* RhGaGe in F-43m, cubic: r²SCAN unscreened plasma energy of free electrons 7.42 eV, lowest plasmon 15.24 eV, plasmonic quality −ε1/ε2 at 633 nm 0.52, sunlight absorbed by an opaque piece 32 %, daylight through a 10 nm film 36 %, mean interband ε2 from 800 to 2500 nm 18
* skutterudite PrOs4P12: r²SCAN unscreened plasma energy of free electrons 1.68 eV, lowest plasmon 20.25 eV, sunlight absorbed by an opaque piece 60 %, daylight through a 10 nm film 31 %, mean interband ε2 from 800 to 2500 nm 7.4